Calculated properties

With PBEsol, we obtain for Ni substituting for Al at the Σ3 (111)[1-10] symmetric tilt grain boundary in CsCl-type NiAl (1.76 solute atoms per nm²) (remark: not checked against measurements) a segregation energy relative to the equivalent site in bulk NiAl (negative if bound), most stable site of -0.06 eV.